am-Ga2O3, O atom (bonded to 4 Ga; to 3 Ga without the defect; 2.11 Å from the defect) at an O vacancy holding one H (charge -1; as H on metal; the missing O was bonded to 3 Ga; nearest metals Ga at 1.7 Å, Ga at 1.7 Å, Ga at 2.0 Å, Ga at 3.3 Å and Ga at 3.3 Å) | DFT-r2SCAN (remark: such values missed their lab check; a learned potential made the glass; metals trap two of the electrons) | quadrupole coupling C_Q of ¹⁷O: 3.42 MHz | field-gradient asymmetry η: 0.29
bare (010) surface of NiSi (space group Pnma, b < a and b < c), C atom (bonded to H, 2 C and Ru; one of 4 alike) of intact adsorbed Ru(EtCp)2, surface concentration Γ = 0.44 nm⁻² | r2SCAN on r2SCAN+rVV10 geometries (remark: the thin slab distorts; the surface is metastable, as it has a lower form; partly dissociated, with a bond stretched by over 18%) | Bader charge of C (ground state): -0.20 e | Bader charge of C (with the core hole, counting its charge): -1.25 e | adsorbate's gain of Bader electrons with the core hole (which overstates the charge transfer): 0.72 | range of the initial-state C 1s shifts over the like atoms (highest less lowest): 0.07 eV